Computed values

| Compound | Case | Theory | Remark | Normal traction at 30% strain [GPa] |
|---|---|---|---|---|
| fcc Cu Σ5(210)[001] symmetric tilt grain boundary with substitutional Mo | 0.14 nm² of GB area per Mo atom, stretched perpendicular to the GB plane at 0 K, in-plane lattice parameters fixed, bicrystal of 30 sites, 3.6 Å minimum width, GBs 12 Å apart, strain measured from the undoped bicrystal length, tension taken as positive | RPBE | not fully relaxed | 11.2 |